{"compound": "rhombohedral Ga₂Sb₂Se₃Te₃", "space_group": "R3m", "method": "vdW-DF2", "density of states within about 0.2 eV of the Fermi level [states/eV per atom]": 0.165}
{"compound": "monoclinic strontium tungsten oxide", "space_group": "P2/c", "system": "+3% uniaxial strain along [001], other dimensions held", "method": "DFT-PBEsol", "remark": "doubtful", "electron effective mass [m_e]": 4.32}
{"compound": "orthorhombic tungsten diarsenide", "space_group": "Cmc2₁", "system": "-1.5% uniaxial strain along [001]", "method": "DFT-PBEsol", "volume [Å³/atom]": 16.7}
{"compound": "tetragonal Cu₄PtTi₅", "space_group": "P4/mmm", "method": "r2SCAN+rVV10", "density of states within about 0.2 eV of the Fermi level [states/eV per atom]": 0.708, "spin polarisation near the Fermi level [%]": 0.65, "largest spin moment on one atom [μB]": 0.702}
{"compound": "A15 SnTa₃", "system": "+1% biaxial strain in the (110) plane", "method": "DFT-r2SCAN", "density [g/cm³]": 14.67, "mean distance to the nearest neighbour [Å]": 2.724, "shortest distance from Sn to its first shell of neighbours [Å]": 2.961, "longest distance from Sn to its first shell of neighbours [Å]": 2.981, "strain normal to the (110) plane [%]": -1.303}
{"compound": "cubic GaHfPdRu", "space_group": "F4̄3m", "system": "on the lattice of HfPdNiGa", "method": "MACE-MPA-0 (machine-learned potential)", "shear modulus (Hill average) [GPa]": 36.13, "Young's modulus (Hill average) [GPa]": 102.5, "elastic constant C11 [GPa]": 222.2, "elastic constant C12 [GPa]": 201.9, "elastic constant C44 [GPa]": 78.32, "Poisson's ratio (Hill average)": 0.418}
{"compound": "trigonal CdSSn", "space_group": "P3m1", "method": "MS2", "density of states within about 0.2 eV of the Fermi level [states/eV per atom]": 0.332, "mean Fermi velocity [10⁵ m/s]": 7.825}
{"compound": "TaMoRh8", "space_group": "Cmmm", "method": "DFT-r2SCAN", "volume [Å³/atom]": 14.3}
{"compound": "orthorhombic LaSSe₂Yb", "space_group": "Cmc2₁", "system": "+2.25% uniaxial strain along [010]", "method": "DFT-PBEsol", "electron effective mass [m_e]": 0.55}
{"compound": "trigonal Re₂S₄Se₂V", "space_group": "P3m1", "method": "rev-vdW-DF2", "density [g/cm³]": 6.803, "mean distance to the nearest neighbour [Å]": 2.427, "lattice constant a [Å]": 3.277, "lattice constant c [Å]": 18.62, "mean distance from the Re site to its 6 nearest neighbours [Å]": 2.401}
{"compound": "orthorhombic Mo₃Ta₃W₂", "space_group": "Imm2", "method": "DFT-r2SCAN", "formation energy [eV/atom]": -0.09}
{"compound": "Nb4Ti4Ru4Al3Ga", "space_group": "P-43m", "method": "MS-PBEl", "remark": "doubtful: it includes the strain energy of another functional's geometry", "formation energy [eV/atom]": -0.41}
{"compound": "orthorhombic Ga₂MgPt₄Zr", "space_group": "Amm2", "system": "+2% biaxial strain in the (001) plane", "method": "DFT-PBEsol", "volume [Å³/atom]": 16.4}
{"compound": "NiO", "space_group": "Fm-3m", "system": "spins alternating (001) planes", "method": "DFT-PBEsol", "density [g/cm³]": 7.236, "mean distance to the nearest neighbour [Å]": 2.041, "experiment": "NiO (Fm-3m): density = 6.69 g/cm³ (293 K)"}
{"compound": "KNCO", "space_group": "R3m", "method": "evGW@r2SCAN", "calculated band gap [eV]": 8.67}
{"compound": "PdSBr", "space_group": "C2/m", "method": "vdW-DF-cx", "remark": "doubtful", "electron effective mass [m_e]": 0.60}
{"compound": "orthorhombic Al₂AuCo₂IrMn₂", "space_group": "Imma", "method": "SevenNet-l3i5 (machine-learned potential)", "remark": "doubtful: it relaxed to a cell whose proportions differ from the given one's by over 8%", "shear modulus (Hill average) [GPa]": 46.13, "Young's modulus (Hill average) [GPa]": 127.5, "Poisson's ratio (Hill average)": 0.382, "longitudinal speed of sound in a polycrystal [km/s]": 4.855, "transverse speed of sound in a polycrystal [km/s]": 2.124, "elastic Debye temperature [K]": 299.0}
{"compound": "monoclinic C₅H₅NO₃S", "space_group": "P2₁/c", "method": "HSE06+D3(BJ)", "lowest optical phonon at the zone centre (negative if imaginary) [cm⁻¹]": 19.80}
{"compound": "Pt16BiSb", "space_group": "C2/m", "method": "HSEsol", "density of states within about 0.4 eV of the Fermi level [states/eV per atom]": 0.719}
{"compound": "rhombohedral CrRbSe₂", "space_group": "R3̄m", "method": "DFT-r2SCAN", "lowest optical phonon at the zone centre (negative if imaginary) [cm⁻¹]": 76.35}
{"compound": "hexagonal Al₃Co₂W₃", "space_group": "P6̄2m", "system": "-1.2% biaxial strain in the (11-20) plane", "method": "SOGGA", "volume [Å³/atom]": 13.9}
{"compound": "In2SnC", "space_group": "P63/mmc", "method": "DFT-PBEsol", "formation energy [eV/atom]": 0.62}
{"compound": "tetragonal Au₃Mn₂", "space_group": "I4/mmm", "system": "+3% biaxial strain in the (001) plane", "method": "MACE-MPA-0 (machine-learned potential)", "volume [Å³/atom]": 17.5}
{"compound": "InGaAl8As4P6", "space_group": "Pm", "system": "-0.75% biaxial strain in the (001) plane", "method": "DFT-PBEsol", "calculated band gap [eV]": 1.21}